Simulation summary

At the DFT-HSE06 level, trigonal Mg2TaO3 (P-3m1) shows a density of states within about 0.2 eV of the Fermi level of 0.097 states/eV per atom.

According to rVV10, Ag2IrBr6 (R-3) has a bulk modulus of 27 GPa.

According to DFT-PBEsol, orthorhombic SrPtIn (Pnma) has a formation energy of -0.76 eV/atom.

According to SevenNet-0 (machine-learned potential), trigonal TiMoTaO6 (P-31c) (-1.5% uniaxial strain along [11-20]) has an energy relative to the unstrained cell of 1.500 meV/atom and a uniaxial stress, positive in tension of -2.711 GPa.

According to DFT-r2SCAN, trigonal AuCu2InSn4 (P-3m1) has a density of states within about 0.2 eV of the Fermi level of 0.416 states/eV per atom.

At the HISS level, hexagonal Mn2P (P6_3/mmc) shows a density of states within about 0.2 eV of the Fermi level of 0.374 states/eV per atom, a shear modulus (Hill average) of 122.4 GPa, a Young's modulus (Hill average) of 314.9 GPa, an elastic constant C11 of 386.9 GPa, an elastic constant C12 of 193.3 GPa and an elastic constant C13 of 145.1 GPa.

At the DFT-PBEsol level, monoclinic Ca2HfZrSb4 (P2/m) shows a volume of 27.0 Å³/atom.

At the DFT-PBEsol level, orthorhombic WMn2B4 (Immm) (+4.5% biaxial strain in the (010) plane) shows a lattice constant a of 3.134 Å, a lattice constant b of 2.974 Å, a lattice constant c of 13.33 Å, a density of 9.008 g/cm³, a mean distance to the nearest neighbour of 2.009 Å and a shortest distance from W to its first shell of neighbours of 2.363 Å.

At the DFT-PBEsol level, tetragonal Pb2Zn3SeTe4 (I4mm) shows a density of states within about 0.2 eV of the Fermi level of 0.292 states/eV per atom.

According to MACE-MPA-0 (machine-learned potential), orthorhombic Fe5RuPd4 (Cmmm) has a bulk modulus of 165 GPa.

According to DFT-r2SCAN, tetragonal MoCo3Pt4 (I4/mmm) has a formation energy of -0.17 eV/atom.

At the DFT-PBEsol level, antiperovskite Ti3AlN (+3% biaxial strain in the (111) plane, other dimensions held) shows a computed band gap of 0.00 eV.

According to DFT-HSE06, Li2Si3O7 (Pbcm) (+1.6% uniaxial strain along [100], other dimensions held) (remark: doubtful) has a hole mass (harmonic mean over directions) of 4.216 m_e.

At the r2SCAN+D3(BJ) level, monoclinic RuSe4 (C2/m) shows a density of 6.548 g/cm³, a mean distance to the nearest neighbour of 2.424 Å, a lattice constant a of 11.75 Å, a lattice constant b of 3.773 Å, a lattice constant c of 4.895 Å and a β of the conventional cell of 103.0 °.

According to DFT-HSE06, orthorhombic AuCu2GaS4 (Fmm2) has a density of states within about 0.4 eV of the Fermi level of 0.454 states/eV per atom.

According to DFT-r2SCAN, hexagonal SnSiMn6Ge4 (P6/mmm) has a magnetic moment of 1.06 μB/atom.